At the ωB97M-V/SMD//B3LYP-D4 with no outer waters level, the [InF₂(H₂O)₄]⁺ cation in water (octahedral coordination, spin singlet) (remark: a structure keeps a stray imaginary mode) shows a WBI of the In-F bond of 0.46 and a Wiberg bond index between indium and the aqua ligand of 0.28.